First-principles data

| formula | case | method | result |
|---|---|---|---|
| aqueous [PtCl(OH)4(H2O)]⁻ | octahedral, singlet | ωB97M-V/SMD//B3LYP-D4 with no outer waters | ε_HOMO -9.506 eV; LUMO energy (may be a diffuse state) 0.213 eV; gas-to-solution transfer energy (continuum solvent model) -321.3 kJ mol⁻¹; magnitude of the dipole moment with the center of mass as origin 6.98 D |
| aqueous [Sn(C2H3O2)(OH)3(H2O)2] | distorted octahedral, singlet, ligand bound by 1 carboxyl O; ligand, in any protonation state: acetate | ωB97M-V/SMD//B3LYP-D4 with no outer waters | ε_HOMO -10.749 eV; LUMO energy (may be a diffuse state) 0.254 eV; gas-to-solution transfer energy (continuum solvent model) -141.6 kJ mol⁻¹; electric dipole moment 6.07 D |
| [Ni(OH)4]²⁻ dissolved in water | distorted tetrahedral, triplet | ωB97M-V/SMD//B3LYP-D4 with no outer waters | ε_HOMO -8.467 eV; LUMO energy (may be a diffuse state) 0.960 eV; gas-to-solution transfer energy (continuum solvent model) -965.2 kJ mol⁻¹; magnitude of the dipole moment with the center of mass as origin 4.89 D |
| [Sc(HO2)2(H2O)4]+ in aqueous media | distorted dodecahedral, singlet, ligand bound by 2 O and 2 OH, protonated at coordinated O ×2; ligand, in any protonation state: peroxide | ωB97M-V/SMD//B3LYP-D4 with no outer waters | ε_HOMO -9.979 eV; LUMO energy (may be a diffuse state) 0.439 eV; gas-to-solution transfer energy (continuum solvent model) -478.0 kJ mol⁻¹; magnitude of the dipole moment with the center of mass as origin 20.87 D |
| [Ga(C4H4O4)(H2O)5]+ in aqueous media | octahedral, singlet, ligand bound by 1 carboxyl O; ligand, in any protonation state: succinate | ωB97M-V/SMD//B3LYP-D4 with no outer waters | ε_HOMO -10.090 eV; LUMO energy (may be a diffuse state) 0.367 eV; gas-to-solution transfer energy (continuum solvent model) -488.3 kJ mol⁻¹; magnitude of the dipole moment with the center of mass as origin 22.16 D |
| aqueous [MoF(OH)5]²⁻ | octahedral, triplet | ωB97M-V/SMD//B3LYP-D4 with no outer waters | ε_HOMO -7.385 eV; LUMO energy (may be a diffuse state) 0.840 eV; gas-to-solution transfer energy (continuum solvent model) -926.8 kJ mol⁻¹; magnitude of the dipole moment with the center of mass as origin 4.87 D |
| aqueous [Cu(OH)4]²⁻ | square planar, doublet | ωB97M-V/SMD//B3LYP-D4 with no outer waters | ε_HOMO -8.172 eV; LUMO energy (may be a diffuse state) 0.916 eV; gas-to-solution transfer energy (continuum solvent model) -952.6 kJ mol⁻¹; magnitude of the dipole moment with the center of mass as origin 0.04 D |
| aqueous [Cu(NH3)(OH)] complex | linear singlet complex | ωB97M-V/SMD//B3LYP-D4 with no outer waters | ε_HOMO -8.851 eV; LUMO energy (may be a diffuse state) 0.802 eV; gas-to-solution transfer energy (continuum solvent model) -96.5 kJ mol⁻¹; electric dipole moment 10.01 D |
| [CrCl4(OH)(H2O)]²⁻ dissolved in water | octahedral, S = 3/2 | ωB97M-V/SMD//B3LYP-D4 with no outer waters | ε_HOMO -9.098 eV; LUMO energy (may be a diffuse state) 0.311 eV; gas-to-solution transfer energy (continuum solvent model) -758.5 kJ mol⁻¹; magnitude of the dipole moment with the center of mass as origin 6.64 D |
| [HfF2(OH)3(H2O)]- (solvent: water) | singlet with an octahedral ligand arrangement | ωB97M-V/SMD//B3LYP-D4 with no outer waters | ε_HOMO -10.491 eV; LUMO energy (may be a diffuse state) 0.744 eV; gas-to-solution transfer energy (continuum solvent model) -339.6 kJ mol⁻¹; magnitude of the dipole moment with the center of mass as origin 8.27 D |
| aqueous [Co(C6H5O3)(H2O)4]⁺ | octahedral, quartet, ligand bound by 1 carbonyl O and 1 phenolic O; ligand, in any protonation state: maltolate | ωB97M-V/SMD//B3LYP-D4 with no outer waters | ε_HOMO -8.165 eV; LUMO energy (may be a diffuse state) 0.479 eV; gas-to-solution transfer energy (continuum solvent model) -323.2 kJ mol⁻¹; magnitude of the dipole moment with the center of mass as origin 13.02 D |
| aqueous [Ru(S2O3)(H2O)5]⁺ | octahedral, doublet, ligand bound by 1 S; ligand, in any protonation state: thiosulfate | ωB97M-V/SMD//B3LYP-D4 with no outer waters | ε_HOMO -9.183 eV; LUMO energy (may be a diffuse state) -1.576 eV; gas-to-solution transfer energy (continuum solvent model) -520.5 kJ mol⁻¹; magnitude of the dipole moment with the center of mass as origin 30.41 D |
| aqueous [VO2(H2O)4]⁺ | distorted octahedral, singlet | ωB97M-V/SMD//B3LYP-D4 with no outer waters | ε_HOMO -10.838 eV; LUMO energy (may be a diffuse state) -0.343 eV; gas-to-solution transfer energy (continuum solvent model) -408.0 kJ mol⁻¹; magnitude of the dipole moment with the center of mass as origin 14.75 D |
| aqueous [Cr(C3H4N2)(OH)(H2O)4]²⁺ ion | octahedral, quartet, ligand bound by 1 ring N, protonated at ring N; ligand, in any protonation state: imidazole | ωB97M-V/SMD//B3LYP-D4 with no outer waters | ε_HOMO -9.517 eV; LUMO energy (may be a diffuse state) 0.337 eV; gas-to-solution transfer energy (continuum solvent model) -864.6 kJ mol⁻¹; magnitude of the dipole moment with the center of mass as origin 6.33 D |
| [CoCl3(H2O)3]- (solvent: water) | distorted octahedral, quartet | ωB97M-V/SMD//B3LYP-D4 with no outer waters | ε_HOMO -9.208 eV; LUMO energy (may be a diffuse state) 0.648 eV; gas-to-solution transfer energy (continuum solvent model) -262.6 kJ mol⁻¹; magnitude of the dipole moment with the center of mass as origin 9.06 D |
| aqueous [In(C2H3O2)(OH)(H2O)4]⁺ | octahedral, singlet, ligand bound by 1 carboxyl O; ligand, in any protonation state: acetate | ωB97M-V/SMD//B3LYP-D4 with no outer waters | ε_HOMO -10.586 eV; LUMO energy (may be a diffuse state) 0.107 eV; gas-to-solution transfer energy (continuum solvent model) -415.1 kJ mol⁻¹; magnitude of the dipole moment with the center of mass as origin 14.49 D |
| aqueous [In(C3H5O3)(H2O)4]²⁺ | octahedral, singlet, ligand bound by 1 alcohol OH and 1 carboxyl O, protonated at coordinated alcohol O; ligand, in any protonation state: L-lactate | ωB97M-V/SMD//B3LYP-D4 with no outer waters | ε_HOMO -10.553 eV; LUMO energy (may be a diffuse state) -0.075 eV; gas-to-solution transfer energy (continuum solvent model) -1078.9 kJ mol⁻¹; magnitude of the dipole moment with the center of mass as origin 23.11 D |
| aqueous [Mn(C2O4)(H2O)4] complex | octahedral, sextet, ligand bound by 2 carboxyl O; ligand, in any protonation state: oxalate | ωB97M-V/SMD//B3LYP-D4 with no outer waters | ε_HOMO -8.836 eV; LUMO energy (may be a diffuse state) 0.504 eV; gas-to-solution transfer energy (continuum solvent model) -342.3 kJ mol⁻¹; electric dipole moment 27.67 D |
| aqueous [VO(C3H2O4)(OH)(H2O)2] complex | distorted octahedral, singlet, ligand bound by 2 carboxyl O; ligand, in any protonation state: malonate | ωB97M-V/SMD//B3LYP-D4 with no outer waters | ε_HOMO -10.375 eV; LUMO energy (may be a diffuse state) -1.324 eV; gas-to-solution transfer energy (continuum solvent model) -157.5 kJ mol⁻¹; electric dipole moment 13.89 D |
| aqueous [Pt(OH)3(H2O)]⁻ | square planar, singlet | ωB97M-V/SMD//B3LYP-D4 with no outer waters | ε_HOMO -8.233 eV; LUMO energy (may be a diffuse state) 0.882 eV; gas-to-solution transfer energy (continuum solvent model) -353.9 kJ mol⁻¹; magnitude of the dipole moment with the center of mass as origin 8.00 D |
| [La(C4H4O6)(H2O)7]+ in aqueous media | capped square antiprismatic, singlet, ligand bound by 2 carboxyl O, protonated at alcohol O ×2; ligand, in any protonation state: L-tartrate | ωB97M-V/SMD//B3LYP-D4 with no outer waters | ε_HOMO -9.682 eV; LUMO energy (may be a diffuse state) 0.323 eV; gas-to-solution transfer energy (continuum solvent model) -582.1 kJ mol⁻¹; magnitude of the dipole moment with the center of mass as origin 33.31 D |
| aqueous [Zr(SO3)(OH)2(H2O)4] complex | dodecahedral, singlet, ligand bound by 2 O; ligand, in any protonation state: sulfite | ωB97M-V/SMD//B3LYP-D4 with no outer waters | ε_HOMO -9.014 eV; LUMO energy (may be a diffuse state) 0.589 eV; gas-to-solution transfer energy (continuum solvent model) -247.1 kJ mol⁻¹; electric dipole moment 12.88 D |
| [Ce(HO2)(H2O)7]³⁺ in aqueous solution | distorted capped square antiprismatic, singlet, ligand bound by 1 O and 1 OH, protonated at coordinated O; ligand, in any protonation state: peroxide | ωB97M-V/SMD//B3LYP-D4 with no outer waters | ε_HOMO -11.145 eV; LUMO energy (may be a diffuse state) -2.477 eV; gas-to-solution transfer energy (continuum solvent model) -1916.8 kJ mol⁻¹; magnitude of the dipole moment with the center of mass as origin 14.76 D |
| aqueous [Cu(CH2N5)(OH)(H2O)3] complex | square pyramidal, doublet, ligand bound by 1 ring N; ligand, in any protonation state: 5-aminotetrazolate | ωB97M-V/SMD//B3LYP-D4 with no outer waters | ε_HOMO -8.784 eV; LUMO energy (may be a diffuse state) -0.361 eV; gas-to-solution transfer energy (continuum solvent model) -135.5 kJ mol⁻¹; electric dipole moment 3.18 D |